With rev-vdW-DF2//r2SCAN+rVV10, we obtain for tricarbonyl(trimethylenemethane)ruthenium adsorbed on a full inhibitor layer of aniline (bound by aniline → C6H6N* + ½ H2; 2.6 per nm²) on bare Mo(110) (1.54 nm² cell) (remark: not checked against measurements) a molecular adsorption energy (negative if bound) of -0.43 eV.